* As₂AuPdSr, film, in (100) orientation,, about 9 Å thick (on the ordered crystal's own axes), with Cu for the outermost Au: DFT (r2SCAN) work function φ 3.93 eV
* BPt₂, film, in (101̄1) orientation,, about 10 Å thick: DFT (r2SCAN) work function φ 5.11 eV
* (110) tetragonal Al₂Ni₂PtRu surface [P4mm], 3.9 Å film: r2SCAN+rVV10 work function φ 4.95 eV
* (101̄0) hexagonal As₂AuTi₆ surface [P6̄2m], 6.1 Å film: hybrid DFT (HSE06) work function φ 4.05 eV